Calculated properties

HSE06 hybrid DFT predicts that Sr2Ga2O5 in #46 has a calculated band-gap energy of 3.43 eV.